At the r2SCAN+rVV10 level, interstitial Mg in rhombohedral Bi2Te3 (R-3m) shows a distance from the Mg atom to its nearest neighbour, Te (charge +2) of 2.92 Å.